First-principles data

When BaSrCuO3 [No. 12] (ordered C2/m structure with 44% unlike-atom pairs) is calculated with DFT (PBE), the relative energy taking the C2/m atomic ordering with 56% unlike-species pairs as zero is -1.396 meV/atom. When BiSbSeTe2 [No. 12] (ordered C2/m structure with 67% unlike-atom pairs) is calculated with DFT-LDA (remark: doubtful: it includes the strain energy of another functional's geometry), the relative energy taking the C2/m atomic ordering with 56% unlike-species pairs as zero is 0.735 meV/atom.